Calculated properties

When Au2NiRhO4 (space group R-3m) (superlattice with a 1 + 1 repeat) is calculated with r²SCAN-L, the net magnetization is 0.13 Bohr magnetons per atom.

When BaSrCu2Ge4 (space group Amm2) (superlattice with a 1 + 1 repeat) is calculated with v2-sregTM, the density of states N(E) averaged over approximately EF ± 0.4 eV is 0.397 states/eV per atom.

When Co6NiPt (space group P4/mmm) (superlattice with a 1 + 1 repeat) is calculated with HSE12, the calculated energy gap is 0.00 eV.

When CoNiCuSn (space group Amm2) (superlattice with a 1 + 1 repeat) is calculated with PET-OMat-S (machine-learned potential), the ΔHf is 0.00 eV/atom.